HSE06 predicts that KNaHfGeO5 (P21) has a theoretical least direct gap of 5.34 eV.